Computed values

At the r²SCAN+rVV10 level, orthorhombic SnK2O2 in P212121 shows a crystal density of 3.59 g/cm³, an energy relative to the most stable decomposition products of -11 meV atom⁻¹ and a crystal binding energy relative to isolated atoms of 3.80 eV/atom. At the r²SCAN+rVV10 level, Li3NbO4 in P21/m shows a crystal density of 3.92 g/cm³, an energy relative to the most stable decomposition products of 44 meV atom⁻¹ and a crystal binding energy relative to isolated atoms of 5.50 eV/atom. According to DFT (r2SCAN), monoclinic ZnCsSb2 in P21/c has a crystal density of 4.88 g/cm³, an energy relative to the most stable decomposition products of 37 meV atom⁻¹ and a crystal binding energy relative to isolated atoms of 2.17 eV/atom. According to r²SCAN+rVV10, chalcopyrite CuBSe2 in I-42d has a crystal density of 5.77 g/cm³, an energy relative to the most stable decomposition products of 33 meV atom⁻¹ and a crystal binding energy relative to isolated atoms of 4.15 eV/atom. According to DFT (r2SCAN), monoclinic MnO2H in Cm has a crystal density of 3.95 g/cm³, an energy relative to the most stable decomposition products of 31 meV atom⁻¹ and a crystal binding energy relative to isolated atoms of 4.49 eV/atom. Experimentally, MnO2H (monoclinic, P21/c) has a density of 4.2 g/cm³. According to DFT (r2SCAN), monoclinic V3H2 in C2/m has a crystal density of 5.89 g/cm³, an energy relative to the most stable decomposition products of 25 meV atom⁻¹, a crystal binding energy relative to isolated atoms of 3.94 eV/atom and a D(EF) of 0.52 per eV per atom. According to DFT (r2SCAN), orthorhombic BeAg2SiO4 in C222 has a crystal density of 5.60 g/cm³, an energy relative to the most stable decomposition products of 82 meV atom⁻¹ and a crystal binding energy relative to isolated atoms of 5.06 eV/atom. According to r²SCAN+rVV10, rhombohedral WNbLiO6 in R3 has a crystal density of 6.09 g/cm³ and a crystal binding energy relative to isolated atoms of 6.36 eV/atom. According to DFT (r2SCAN), trigonal AlTeO3F in P3 has a crystal density of 3.48 g/cm³ and a crystal binding energy relative to isolated atoms of 4.80 eV/atom. According to DFT (r2SCAN), La2TeF4 in R-3m has a crystal density of 6.31 g/cm³, an energy relative to the most stable decomposition products of -12 meV atom⁻¹ and a crystal binding energy relative to isolated atoms of 5.85 eV/atom. At the DFT (PBEsol) level, cubic CdTi3N in Pm-3m shows a crystal density of 6.34 g/cm³ and a D(EF) of 0.92 per eV per atom. According to DFT (r2SCAN), tetragonal Al2Cu2Ac in I4/mmm has a crystal density of 6.86 g/cm³, an energy relative to the most stable decomposition products of 19 meV atom⁻¹, a crystal binding energy relative to isolated atoms of 4.06 eV/atom and a D(EF) of 0.56 per eV per atom.